Computed values

Zr3TiFe2Al6 (R3m) | DFT (r2SCAN) (remark: doubtful) | energy of mixing from Zr2FeAl3 and Ti2FeAl3 in the R-3m structure 4.021 meV/atom | Poisson's ratio (Hill average) 0.217 | longitudinal speed of sound in a polycrystal 6.882 km/s | transverse speed of sound in a polycrystal 4.137 km/s | elastic Debye temperature 534.6 K